DFT results

LDA predicts that neutral interstitial germanium in ordered Ge0.125Si0.875 (P2/c) (32-site supercell) has a calculated energy gap between occupied and unoccupied states of 0.000 eV.

HISS+SOC predicts that the KTlSe3(110) surface (Cmc2_1) (film 18.0 angstroms in thickness) has an ionization energy of 5.34 eV.

PBEsol predicts that the Ge9C(100) surface (Imm2) (film 5.8 angstroms in thickness) has an electronic density of states near the Fermi level (within about 0.2 eV) of 0.347 states/eV per atom.

HISS predicts that the PtAg2(10-11) surface (P-3m1) (film 9.2 angstroms in thickness) (remark: doubtful: it includes the strain energy of another functional's geometry) has a surface energy per unit area of 1.32 J m⁻².